DFT results

* monoclinic Ge1 Sn1 Te2 (Cm, #8), temperature: 900, bands: hse06, carriers: holes, doping: 19: perturbation theory (r2SCAN) electronic contribution to the dielectric constant as entered in AMSET 31.8
* trigonal Al1 Si2 Te6 Tl3 (P3̄1c, #163), temperature: 600, bands: hse06, carriers: electrons, doping: 19: perturbation theory (r2SCAN) electronic contribution to the dielectric constant as entered in AMSET 10.6
* monoclinic In2 S2 Te3 (C2/m, #12), temperature: 300, bands: hse06, carriers: electrons, doping: 19: perturbation theory (r2SCAN) electronic contribution to the dielectric constant as entered in AMSET 10.3
* TlSe-type TlInS2 (I4/mcm), temperature: 600, bands: hse06, carriers: electrons, doping: 19: perturbation theory (r2SCAN) electronic contribution to the dielectric constant as entered in AMSET 6.9
* O1-NiO2 (P-3m1): perturbation theory (r2SCAN+U) electronic contribution to the dielectric constant as entered in AMSET 9.8
* orthorhombic In16 O17 (Amm2, #38): perturbation theory (r2SCAN) electronic contribution to the dielectric constant as entered in AMSET 5.3
* NaInSb4 (Pnma), temperature: 600, bands: hse06, carriers: electrons, doping: 19: perturbation theory (r2SCAN) electronic contribution to the dielectric constant as entered in AMSET 13.0
* orthorhombic Bi1 In1 Na1 Sb3 (Pnma, #62), temperature: 600, bands: hse06, carriers: electrons, doping: 19: perturbation theory (r2SCAN) electronic contribution to the dielectric constant as entered in AMSET 14.0
* kesterite Cu2ZnGeS4 (I-4): perturbation theory (r2SCAN) electronic contribution to the dielectric constant as entered in AMSET 8.2
* hexagonal Ba3 Ga1 N3 (P6₃/m, #176), temperature: 900, bands: hse06, carriers: electrons, doping: 19: perturbation theory (r2SCAN) electronic contribution to the dielectric constant as entered in AMSET 6.8
* monoclinic Rh5 S8 Tl1 (C2/m, #12), temperature: 600, bands: hse06, carriers: holes, doping: 19: perturbation theory (r2SCAN) electronic contribution to the dielectric constant as entered in AMSET 18.2
* Te5Se (P2/c), temperature: 300, bands: hse06, carriers: holes, doping: 19: perturbation theory (r2SCAN) electronic contribution to the dielectric constant as entered in AMSET 12.3